DFT results

Zn-doped m-ZrO2 (P21/c), 3.12 cat% Zn, with 1.56% compensating O vacancies, stress-free, one quasi-random Zr31ZnO63 cell
functional: LDA
remark: not checked against measurements
energy relative to the polar Pca21 phase: -39.1 meV per formula unit

gaseous EtCp, name: ethylcyclopentadienyl radical
functional: ωB97M-V without VV10//ωB97X-D3(BJ)
remark: not checked against measurements
mean static electronic polarizability: 12.5 Å³

clean (001) face of TiSi2 in the C54 structure, F atom (bonded to W; F-W 1.90 Å) of intact adsorbed WF6, coverage 0.64 per nm²
functional: RPBE ΔSCF on r2SCAN+rVV10 geometries
remark: not checked against measurements; the thin slab distorts; the surface is metastable, as it has a lower form; at best metastable, as a reacted form is lower
core-level F 1s binding-energy shift (relative to F bonded to W in gaseous WF6, after adding the adsorbate-free surface's work function): -6.55 eV

Ru(0001) slab with an ordered (2×2) overlayer of O adatoms in threefold hcp positions (¼ monolayer), C atom (in C2H5Zn; bonded to 3 H and C) of the adsorbed product of the step ZnEt2 → ZnEt* + Et*, coverage 0.99 per nm²
functional: r2SCAN ΔSCF on r2SCAN+rVV10 geometries
remark: its lab check passed, but had no case like this; the product may have lower forms; the hole is probably overscreened in this small cell
core-level C 1s binding energy (from the Fermi level, calibrated to one measured line): 284.26 eV

monoclinic hafnium dioxide, substitutional Mn impurity at the Hf site, net spin 4 μB at charge -1 and 5 μB at charge -2
functional: DD-r2SCAN
mass-weighted displacement ΔQ between the charge states (-1/-2): 2.84 amu^½ Å
largest displacement of an atom between the charge states (-1/-2): 0.24 Å

stepped Ir(211) slab with one Cu-for-Ir substitution in its topmost atomic plane
functional: RPBE on rescaled rev-vdW-DF2 geometries
remark: the same calculation in rev-vdW-DF2 missed its lab check on pure metals
substitution energy (Cu taken from solid Cu, Ir returned to solid Ir): -0.44 eV
segregation energy (from the like site 4.6 Å deep, negative if this site is favored): -0.98 eV

SiCl4 adsorbed on Si-terminated tetragonal MoSi2(112) precovered with 7.3 N per nm², 1.24 nm² cell
functional: rev-vdW-DF2
remark: the surface itself rearranges; the layer has a lower arrangement that the search missed; may include a further rebuilding of the surface
net Bader charge on the adsorbate: -0.01 e
work function change on adsorption: -0.05 eV
highest harmonic wavenumber of the adsorbate: 587 cm-1

slab model of the orthorhombic Pbcn Hf0.5Zr0.5O2 (111) surface (free-standing, 2 cation layers), indexed on a 4.9 × 5.7 × 5.2 Å cell, Hf and Zr in alternate planes, bare
functional: LDA on r2SCAN+rVV10 geometries
remark: not checked against measurements; the film left that phase as it relaxed, and what it became depends on the search
excess energy per surface area (mean of both faces, relative to the crystal): 1.340 J/m²
energy relative to the bulk monoclinic (P21/c) phase: 1205.2 meV per cation
magnitude of the difference between its faces' vacuum levels: 0.01 eV

gas-phase DEA pathway from NFCl2 to Cl plus a NFCl⁻ ion consisting of weakly bound subunits
functional: B2GP-PLYP-D3(BJ)//ωB97X-D3(BJ)
remark: not checked against measurements; a ground state's spin is unsure
thermochemical threshold energy at 0 K: -0.36 eV

V_O–H complex near the a-Al2O3/a-InGaZnO4 interface, 5.1 Å into the amorphous Al2O3 from interface 2
functional: r2SCAN
remark: one site in one model; one charge is only metastable; the passivant doesn't stay bonded at the defect; the same calculation in HSE06 missed its lab check
transition level above valence band of amorphous InGaZnO4 (+2/+1): -0.01 eV

missing oxygen atom in amorphous In-Ga-Zn oxide with In, Ga and Zn in the atomic ratio 1:3:6, mean over samples
functional: HSE06 (relaxed in HSE06) + transition-state theory with r2SCAN prefactors
remark: a learned potential made the glass; not checked against measurements
log10 of the defect's diffusivity in cm²/s (charge +2, at 100 °C): -21.7
log10 of the defect's diffusivity in cm²/s (charge +2, at 200 °C): -17.4
log10 of the defect's diffusivity in cm²/s (charge +2, at 300 °C): -14.6
log10 of the defect's diffusivity in cm²/s (charge +2, at 400 °C): -12.7

(111) face of TiN with a full O adlayer, one-third H-capped, occupying the positions of the missing next N layer, surface O atom (bonded to 3 Ti; accepting an H bond from O; 0.1 Å below the adsorbate-free surface's top heavy atom) beside reacted AlMe2(OiPr) (turned into C5H14AlO (with H from the slab, on O)), coverage 1.08 per nm²
functional: r2SCAN+rVV10
remark: an idealized termination; other products may be lower
shortest bond length O-Ti: 2.01 Å
longest bond length O-Ti: 2.03 Å
hydrogen-bond length from H to its acceptor (accepted from O): 1.43 Å